Simulation summary

## InGaAl₄Sb₂As₄ (space group Cm)
GAM results
atomic volume: 27 Å3/atom

## BaAg₂SiSe₂Te₂ (space group C2), (100) face, film thickness 7.3 Å
HSE06 results
ionization potential: 5.8 eV

## CoSe (cobalt(II) selenide), As_Se center in a sheet, 1 out of 18
r²SCAN results
substitution energy: 0.4 eV

## HgS (space group Pmn21), (100) surface, 15.3 Å film
LAK results
ionization potential: 5.8 eV
expt.: HgS (phase not stated): ionisation energy 5.9 eV (photoelectric threshold)